Simulation summary

| crystal | space group | method | remark | formation energy from the elements [eV/atom] |
|---|---|---|---|---|
| NbZr₃Ga₂ | Fmm2 | SCAN | doubtful: it includes the strain energy of another functional's geometry | -0.5 |
| NaSnN | P6₃mc | PBEsol+D3 | - | -0.2 |
| Ta₂Nb₂CN | P-3m1 | hybrid DFT (HSE06) | - | -0.9 |
| PbPtO₄ | Cmmm | r2SCAN+rVV10 | doubtful: it includes the strain energy of another functional's geometry | -0.8 |